Simulation summary

## Al replacing Si at the (110) twin boundary in NiSi with the MnP structure, on the most open Si site of the GB, 1 solute/0.68 nm²
r²SCAN results
remark: not checked against measurements
segregation energy from a substitutional site in bulk NiSi (negative if bound): 0.02 eV